Computed values

LDA run on Si-substituted HfO2 (monoclinic, P21/c) with a Si cation fraction of 6.25%, ε_xx = ε_yy = -3% referred to the polar phase's (001) plane, this phase's own lowest-energy orientation, one SQS realization, Hf30Si2O64 (remark: not checked against measurements) finished: pseudocubic lattice parameter, shortest axis = 4.800 Å, intermediate pseudocubic lattice constant = 5.051 Å, max(a_pc, b_pc, c_pc) = 5.315 Å